Simulation summary

## cubic perovskite BaZrO<sub>3</sub>, (110) in-plane biaxial strain of +1.2%
PET-MAD-S 1.6+D3(BJ) (machine-learned potential) results
energy relative to the unstrained cell: 4.126 meV/atom
mean in-plane stress, positive in tension: 3.638 GPa

## CdZn<sub>3</sub>Te<sub>4</sub> in Amm2, ε_[001] = +0.8%, uniaxial
AM05 results
energy relative to the unstrained cell: 0.228 meV/atom
uniaxial stress, positive in tension: 0.311 GPa

## Ca<sub>3</sub>Mg<sub>3</sub>Gd<sub>2</sub> in R-3m, (0001) in-plane biaxial strain of -1.2%
PET-OMat-S (machine-learned potential) results
energy relative to the unstrained cell: 1.954 meV/atom
mean in-plane stress, positive in tension: -0.816 GPa

## ScInAl<sub>2</sub>O<sub>6</sub> in R3, (10-10) in-plane biaxial strain of -2%
SevenNet-0 (machine-learned potential) results
energy relative to the unstrained cell: 7.501 meV/atom
mean in-plane stress, positive in tension: -5.933 GPa

## HfZr2S6 in P-3m1, -3.6% biaxial strain in the (10-10) plane
DFT (LDA) results
energy relative to the unstrained cell: 28.93 meV/atom
mean in-plane stress, positive in tension: -7.369 GPa

## GeSi<sub>2</sub>O<sub>6</sub> in C222, uniaxial ε_[001] = +1.6%, ε<sub>⊥</sub> = 0
DFT-PBEsol results
energy relative to the unstrained cell: 1.745 meV/atom
uniaxial stress, positive in tension: 2.613 GPa

## CoNi<sub>2</sub>Cu in P4mm, (001) in-plane biaxial strain of -1%
MACE-MPA-0 (machine-learned potential) results
energy relative to the unstrained cell: 1.728 meV/atom
mean in-plane stress, positive in tension: -2.538 GPa

## CdSiN<sub>2</sub> in R3m, (0001) in-plane biaxial strain of -1%
DFT (r2SCAN) results
energy relative to the unstrained cell: 2.371 meV/atom
mean in-plane stress, positive in tension: -3.040 GPa